* tetragonal MnRhZn2 (I4/mmm): DFT (r2SCAN) main component V_zz of the EFG tensor at Mn 5.56 ×10²¹ V/m², asymmetry parameter η of the Mn EFG tensor 0.00, absolute value of eQV_zz/h at the manganese nucleus 44.4 MHz, highest nuclear quadrupole resonance frequency of manganese 13.3 MHz, main component V_zz of the EFG tensor at Rh 1.61 ×10²¹ V/m², asymmetry parameter η of the Rh EFG tensor 0.00
* orthorhombic KZnPuTe3 (Cmcm): r²SCAN+rVV10 main component V_zz of the EFG tensor at K -0.33 ×10²¹ V/m², asymmetry parameter η of the K EFG tensor 0.16, absolute value of eQV_zz/h at the potassium nucleus 0.480 MHz, highest nuclear quadrupole resonance frequency of potassium 0.241 MHz, main component V_zz of the EFG tensor at Zn -3.03 ×10²¹ V/m², asymmetry parameter η of the Zn EFG tensor 0.53